Simulation summary

formula	symmetry	theory	remark	E$_f$ [eV/atom]	lab value
Al$_5$PBi$_2$Sb$_2$	R3m, rhombohedral	r²SCAN+rVV10+SOC	doubtful: it includes the strain energy of another functional's geometry	-0.14	-
LaRh2Zn3	P6/mmm	SevenNet-l3i5 (machine-learned potential)	-	-0.60	-
K$_2$GaBC$_2$	C2/m, monoclinic	DFT (PBEsol)	-	0.42	-
cadmium pyroantimonate (Cd$_2$Sb$_2$O$_7$)	C2/m, monoclinic	r2SCAN meta-GGA	-	-1.37	-
La$_4$Al$_3$GaO$_{12}$	P-1, triclinic	r²SCAN+rVV10	-	-3.53	-
Ti3MoGe2	P-3m1	revTPSS	doubtful: it includes the strain energy of another functional's geometry	-0.61	-
CaGa$_3$Al	I4mm, tetragonal	DFT (PBEsol)	-	-0.34	-
YCuTe2	P-3m1	r2SCAN meta-GGA	-	-0.98	-
Ga$_5$AlP$_4$As$_2$	P3m1, trigonal	DFT-LDA	-	-0.26	-
Zn$_3$Si$_5$	R-3m, rhombohedral	r2SCAN meta-GGA	-	0.48	-
Bi$_2$Se$_2$IBr	Pm, monoclinic	DFT-LDA	-	-0.62	-
LaTaAs$_2$	R-3m, rhombohedral	HSE06 hybrid DFT	-	-1.00	-
Nb$_2$WMoC$_4$	Cm, monoclinic	HSE06 hybrid DFT	-	-0.19	-
NaCl-type gallium phosphide	-	DFT (PBEsol)	-	-0.06	GaP (cubic, F-43m): formation enthalpy = -0.529 eV/atom
Hg$_5$SeTe$_4$	I-4m2, tetragonal	DFT (PBEsol)	-	-0.15	-
InAl4SbAs4	Imm2	AM05	-	-0.28	-
YRu$_2$Sb$_2$	I4/mmm, tetragonal	HSE06 hybrid DFT	-	-0.61	-
Lu$_4$S$_4$TeSe	C2/m, monoclinic	r²SCAN+SOC	-	-2.16	-
Al$_6$P$_3$AsSb$_2$	P3m1, trigonal	GAM	-	0.23	-
Fe3Se	Cmcm	DFT (PBEsol)	-	0.12	-
Y$_2$Cu$_2$Te$_3$S	Cm, monoclinic	r2SCAN meta-GGA	-	-1.16	-
hexagonal delafossite ScCuO$_2$	-	r2SCAN meta-GGA	-	-2.62	-
KRbAgRhF6	F-43m	r2SCAN meta-GGA	-	-2.25	-
Y$_2$ScRh$_3$Ni$_6$	C2/m, monoclinic	optB86b-vdW	doubtful: it includes the strain energy of another functional's geometry	-0.38	-